We ran HSE06-D3//r2SCAN+rVV10 on HF adsorbed on 4H-SiC(0001), with one H on each top Si atom (coverage 1.02 per nm², intact) (remark: not checked against measurements) and found that its E_ads (negative for stable adsorption) is -0.12 eV.
We ran HISS on O interstitial in amorphous InGaZnO4 (site with a peroxo bridge for q = 0, linking two Zn (1.95, 2.06 Å) on one O to Ga (1.90 Å) and In (2.32 Å) on the other) (remark: a learned potential made the glass; not checked against measurements, and a related check on crystals missed; one site in one model) and found that its (0/2−) thermodynamic transition level below the conduction band edge is 1.11 eV and its (0/2−) thermodynamic transition level above the valence band edge is 2.29 eV.